formula, space group, theory, result
BaSr2Te3, C2/c, GAM, ΔHf -1.41 eV/atom
Y2Au3Ga4Al, C222, MS1, mean density of states in a window of roughly ±0.4 eV centred on EF 0.344 states/eV per atom